Formula	Case	Functional	Remark	Result
MgO	migration of the B interstitial, path: the lowest for long-range travel, charge +3	DFT-r2SCAN	not checked against measurements	diffusion barrier at -1.5% volume change under isotropic (hydrostatic) strain 2.709 eV; diffusion barrier at +1.5% volume change under isotropic (hydrostatic) strain 2.525 eV; minimum hopping barrier among orientations at ε$_{biaxial}$ = -2% in the (001) plane 2.531 eV; minimum hopping barrier among orientations at ε$_{biaxial}$ = +2% in the (001) plane 2.090 eV; E$_{m}$ under [110] uniaxial stress at -1% strain (most favourable orientation) 2.600 eV; E$_{m}$ under [110] uniaxial stress at +1% strain (most favourable orientation) 2.400 eV
otherwise hydrogen-covered germanium (110) surface	reaction SiCl2(g) → SiCl2* (addition to dangling bonds; the Si atom bridges the two sites) at two bonded surface atoms (bare Ge and bare Ge), 1.36 nm² simulation cell	r²SCAN+rVV10	-	R_Si–Ge (product, shorter of two bonds formed) 2.38 angstrom; length of the longer of the two newly formed Si–Ge bonds in the product 2.38 angstrom
clean Ta(110)	C atom (in C8H10O2Ru; bonded to 3 C and Ru; one of 2 alike) of the adsorbed product of the step Ru(dmbd)(CO)3 → Ru(dmbd)(CO)2* + CO* (dmbd = 2,3-dimethylbutadiene), 0.81 nm⁻² coverage	r²SCAN on r²SCAN+rVV10 geometries	the product may have lower forms	ground-state QTAIM charge of C -0.08 e; peak-to-peak variation of the initial-state carbon 1s shift among like atoms 0.13 eV
c-BN	C substituting for N next to a N vacancy, charge +2, atom: C with 4 B at 1.48 to 1.64 Å, part of the defect	HSE06 ΔSCF on r²SCAN geometries	such values missed their lab check	C 1s core-level shift with respect to C_N in the -1 charge state 2.53 eV
InGaZnO$_{4}$ in the amorphous state	In atom (with a share of the trapped electrons; neighbours O at 2.19, 2.25 and 2.28 Å; nearest metal In at 2.80 Å; 1.86 Å from the defect) at an O vacancy (charge 0; the missing O was bonded to 2 In and 1 Ga; nearest metals In at 1.9 Å, In at 1.9 Å, Ga at 3.0 Å, In at 3.1 Å and Ga at 3.5 Å)	DFT-r2SCAN	such values missed their lab check, which had only other elements; a learned potential made the glass	¹¹⁵In quadrupolar coupling constant C_Q -315 MHz; EFG asymmetry parameter η 0.25
chd adsorbed on Si-terminated tetragonal MoSi2(112)	chd: 1,3-cyclohexadiene	rev-vdW-DF2	-	ZPE change on adsorption 0.05 eV; total net Bader charge summed over the adsorbate atoms -1.06 e; Δφ on adsorption at 1.24 nm² per adsorbate -0.38 eV; highest harmonic vibrational frequency of the adsorbate 3077 cm^-1
gas-phase reaction RuO4 + SiCl(OSiH3)3 → RuO3(OSi(OSiH3)3)Cl	second reactant: a molecular model of a chloride; surface modeled: silica	ωB97X-D3(BJ)	-	Ru Hirshfeld charge (first reactant) 1.07 e; d(Si–Cl) of the reacting bond in the second reactant 2.06 angstrom; Mayer bond order in reactant 2 of the Si–Cl bond involved in the reaction 1.12; reaction-site Si charge in the second reactant from Hirshfeld population analysis 0.57 e
Si$_{3}$H$_{8}$* → SiH$_{3}$SiH$_{2}$* + SiH$_{3}$* step on the Si-terminated ZrSi$_{2}$(021) slab (bulk axes ordered c < a < b)	-	rev-vdW-DF2	the saddle is mainly another motion than the bond's breaking	TS bond distance of the cleaving Si–Si bond 2.37 angstrom; magnitude of the imaginary vibrational wavenumber at the saddle point, slab kept rigid 22 cm^-1; net Bader charge of the adsorbate at the transition state -0.26 e; ΔE$_{ZPE}$‡ for the forward reaction -0.05 eV
amorphous SiO$_{2}$ film surface with an areal OH density of 4.1/nm²	reaction O-H* + MoF6 → O-MoF5* + HF at a full inhibitor layer of trimethoxy(propyl)silane (bound by Si(nPr)(OMe)3 + H* → SiC5H13O2* + CH4O; 2.8 per nm²), 1.45 nm² periodic slab model	r²SCAN+rVV10	not checked against measurements; one patch of a glass that a learned potential made; the slab has a lower form	saddle-point energy relative to the isolated reactants 1.70 eV; activation barrier from the adsorbed state 2.03 eV; reaction energy from the separated reactants to the adsorbed products 1.47 eV; E(separated products) − E(separated reactants) 1.16 eV
hydroxylated monoclinic ZrO2(-111), with 2.3 terminal OH, 2.3 bridging OH and 2.3 H2O per nm²	etch step *Zr + *OH + HCl(g) → *Zr-Cl + H2O(g) (HCl turning OH into H2O), 1.33 nm² cell	RPBE//r²SCAN+rVV10	not checked against measurements	net energy change from isolated reactants to isolated products -0.46 eV; ΔE$_{r}$ for the most favorable site identified (isolated reactants → isolated products) -0.41 eV; reaction energy from separated reactants to adsorbed products -0.85 eV; desorption energy of the gas-phase product 0.40 eV
the gas-phase reaction SiH3(CH2tBu) → SiH2 + neopentane	-	transition-state theory on ωB97M-V//PBE0-D3(BJ)	not checked against measurements	decadic logarithm of k∞ in s⁻¹ at a temperature of 200 °C -18.6; decadic logarithm of k∞ in s⁻¹ at a temperature of 300 °C -13.0; decadic logarithm of k∞ in s⁻¹ at a temperature of 400 °C -9.0
N on O's site in amorphous In-Ga-Zn oxide (In:Ga:Zn = 1:2:1)	at an O site originally bonded to Ga at 1.86 Å, In at 2.06 Å, In at 2.16 Å	DFT-r2SCAN	a learned potential made the glass; not checked against measurements, and a related check on crystals missed; a single hole may be bound too weakly; one site in one model; may include the glass's own relaxation	effective electron correlation energy (U) 0.47 eV